Computed values

formula & symmetry & system & theory & δ(Sn) relative to CaSnO$_3$ or SnO$_2$ [mm/s] & Sn Mössbauer ΔE$_Q$ [mm/s] & principal component of the electric field gradient at the tin site [×10²¹ V/m²] & Sn-site field-gradient asymmetry parameter \\
\hline
CaPd$_4$InSn$_2$ & R$\bar{3}$m & Mössbauer signal from 119Sn nuclei & r²SCAN & 1.75 & -0.55 & 6.65 & 0.00 \\
In6GaSn & P-1 & 119Sn Mössbauer spectrum & r²SCAN & 2.67 & 0.82 & -9.75 & 0.33 \\
Sc$_2$MgAu$_4$Sn & R$\bar{3}$m & Mössbauer signal from 119Sn nuclei & r²SCAN & 1.84 & -0.24 & 2.87 & 0.00 \\
GaSnAsO$_6$ & P$\bar{3}$1c & Mössbauer signal from 119Sn nuclei & r²SCAN & 0.01 & 0.15 & -1.79 & 0.00 \\